Calculated properties

| Formula | Space group | Functional | Highest principal refractive index n_max (λ → ∞) | WDD single-effective-oscillator energy Eo [eV] |
|---|---|---|---|---|
| Y2CaGe4O12 | #67 | r2SCAN with the gap of HSE06, with independent particles | 1.78 | 11.3 |